DFT results

crystal; space group; system; functional; calculated VBM–CBM gap [eV]; lab value
alpha-quartz SiO2; P3121; (0001) surface, 5.5 Å film; HSE06@PBE; 5.31; bulk SiO2 (hexagonal, P3121): band gap = 8.9 eV (direct)